Simulation summary

| Crystal | Symmetry | Method | Net magnetic moment [μB per atom] |
|---|---|---|---|
| tetragonal NiAlSi (nickel aluminum silicide) | P4/nmm | DFT (r2SCAN) | 0.00 |
| hexagonal magnesium boron nitride | P-6m2 | r²SCANh | 0.00 |
| cubic Na6PdI8 (sodium palladium iodide) | Fm-3m | r²SCAN+rVV10 | 0.00 |
| Cs2AgBi | P63/mmc | HSEsol | 0.00 |
| trigonal cesium zinc borate fluoride | P321 | r²SCAN+rVV10 | 0.00 |
| ZrAuGa | F-43m | hybrid DFT (HSE06) | 0.00 |
| tetragonal FeNSbTh | P4/nmm | DFT (r2SCAN) | 0.00 |
| tetragonal Ca5Mn2Sn2Te3 (calcium manganese tin telluride) | I4/mmm | DFT (r2SCAN) | 0.00 |
| MgCoRh2 | Fm-3m | DFT (PBE) | 0.90 |
| Cs2SnI | I-4 | r²SCAN+rVV10 | 0.00 |
| tetragonal Ta2IrB2 (tantalum iridium boride) | P4/mbm | DFT (PBE) | 0.00 |
| D022 niobium trialuminide | - | DFT (PBE) | 0.00 |